Zr$_5$RuSb$_3$ (P6$_3$/mcm) by r2SCAN meta-GGA => R(450 nm) 51 %, R(550 nm) 53 %, R(633 nm) 53 %, R(650 nm) 53 %
Ni$_2$CrTe$_3$ (P2$_1$/m) by r²SCAN+rVV10 => volume per atom 22.0 Å^3/atom
Ca$_6$Al$_7$ (R$\bar{3}$m) by r2SCAN meta-GGA => Bader volume averaged over Ca sites 19.0 Å3, Bader volume averaged over Al sites 29.1 Å3
LiAcNpO$_5$ (C2/c) by r2SCAN meta-GGA => volume per atom 15.1 Å^3/atom